HISS gives interstitial H next to interstitial N in monoclinic HfO2 in P21/c (net spin 0 μB at charge 0 and 1 μB at charge -1) (remark: a lower electronic state was found; one charge is never the lowest (negative U); such values missed their lab check) a structural relaxation energy of the q = 0 state from the atomic positions of the q = -1 state of 3.36 eV, a HR factor, q = 0, starting at the q = -1 geometry of 54, an effective harmonic phonon energy of the q = 0 potential energy curve in the 0/-1 configuration coordinate diagram of 61 meV and an effective harmonic phonon energy of the q = -1 potential energy curve in the 0/-1 configuration coordinate diagram of 38 meV.